Relaxed structures from a DFT study of these cases:
- interstitial N in Ta (Im-3m)
- a neutral Ta vacancy in Ta (Im-3m)
- N trapped at a vacancy in Ta (Im-3m)
- N migration by the interstitial mechanism in Ta (Im-3m)

They can include metastable forms, forms that only their symmetry keeps from distorting, and reference structures, such as a clean host or a free molecule. Many lattices were held, and may come from another functional. Learned potentials proposed many of the starting structures, and made any amorphous part.

A supercell (1 N and 107 Ta atoms), relaxed in r2SCAN:
108
Lattice="9.9226 -9.9226 0 9.9226 0 -9.9226 9.9226 0 9.9226" pbc="T T T"
Ta 18.253 -8.285 -8.372
Ta 14.896 -4.959 -8.258
Ta 11.547 -1.703 -8.295
Ta 13.246 -6.62 -6.604
Ta 16.557 -6.608 -6.605
Ta 13.24 -3.309 -6.603
Ta 16.522 -3.298 -6.59
Ta 9.921 -0.022 -6.622
Ta 13.212 -0.023 -6.628
Ta 14.887 -8.266 -4.959
Ta 18.191 -8.271 -4.978
Ta 21.497 -8.276 -4.993
Ta 11.587 -4.959 -4.957
Ta 8.263 -1.656 -4.967
Ta 11.581 -1.657 -4.968
Ta 14.91 -4.946 -4.936
Ta 18.205 -4.934 -4.93
Ta 14.917 -1.64 -4.927
Ta 16.53 -9.917 -3.305
Ta 19.845 -9.917 -3.321
Ta 23.166 -9.901 -3.327
Ta 9.938 -6.583 -3.317
Ta 13.234 -6.607 -3.292
Ta 16.524 -6.619 -3.317
Ta 19.861 -6.638 -3.329
Ta 23.154 -6.631 -3.314
Ta 6.604 -3.286 -3.311
Ta 9.925 -3.267 -3.312
Ta 13.26 -3.301 -3.326
Ta 16.642 -3.222 -3.209
Ta 19.756 -3.229 -3.19
Ta 16.648 -0.074 -3.204
Ta 14.852 -8.269 -1.659
Ta 24.857 -8.275 -1.669
Ta 18.192 -5.091 -1.652
Ta 21.5 -4.985 -1.669
Ta 8.231 -4.89 -1.693
Ta 11.619 -4.884 -1.691
Ta 4.938 -1.653 -1.658
Ta 8.257 -1.616 -1.66
Ta 11.6 -1.618 -1.661
Ta 11.471 -8.286 -1.595
Ta 18.19 -8.279 -1.647
Ta 21.506 -8.28 -1.649
Ta 14.914 -4.93 -1.642
Ta 14.827 -1.641 -1.648
Ta 19.626 -0.462 -0.221
Ta 16.66 -3.224 -0.089
Ta 16.586 -0.075 -0.061
Ta 16.504 -9.914 -0.005
Ta 23.193 -9.89 0.014
N 9.906 -8.346 -0.017
Ta 6.613 -6.586 0.016
Ta 13.21 -6.599 -0.013
Ta 16.502 -6.637 0.013
Ta 19.864 -6.627 0.018
Ta 23.178 -6.634 -0.008
Ta 9.925 -6.271 0.001
Ta 19.793 -3.376 -0.05
Ta 6.603 -3.267 -0.002
Ta 13.253 -3.288 0.012
Ta 23.151 -3.348 0.019
Ta 9.924 -3.25 -0.005
Ta 3.287 -0.019 0
Ta 9.926 -0.003 -0.003
Ta 11.451 -8.322 1.53
Ta 18.186 -8.28 1.648
Ta 14.886 -4.955 1.628
Ta 14.918 -1.658 1.633
Ta 14.84 -8.273 1.653
Ta 21.508 -8.272 1.653
Ta 24.844 -8.269 1.654
Ta 18.173 -4.989 1.656
Ta 21.506 -4.991 1.661
Ta 8.235 -4.884 1.696
Ta 11.61 -4.9 1.687
Ta 4.945 -1.655 1.658
Ta 8.259 -1.617 1.663
Ta 11.59 -1.618 1.662
Ta 18.167 -1.714 1.761
Ta 16.514 -9.902 3.313
Ta 19.859 -9.893 3.331
Ta 23.162 -9.918 3.312
Ta 26.45 -9.911 3.302
Ta 9.916 -6.597 3.295
Ta 13.209 -6.628 3.29
Ta 16.521 -6.631 3.305
Ta 19.838 -6.635 3.322
Ta 9.936 -3.286 3.324
Ta 13.236 -3.296 3.313
Ta 16.514 -3.338 3.314
Ta 19.863 -3.348 3.31
Ta 8.278 -1.643 4.891
Ta 14.888 -8.288 4.967
Ta 18.178 -8.272 5
Ta 21.496 -8.268 4.986
Ta 11.552 -4.952 4.971
Ta 14.874 -4.975 4.954
Ta 18.187 -4.962 4.964
Ta 11.556 -1.658 4.989
Ta 14.881 -1.644 4.961
Ta 23.139 -9.907 6.595
Ta 16.527 -6.607 6.602
Ta 13.231 -3.34 6.591
Ta 9.859 -0.073 6.652
Ta 11.673 -1.713 8.24
Ta 18.258 -8.161 8.334
Ta 14.889 -4.963 8.268
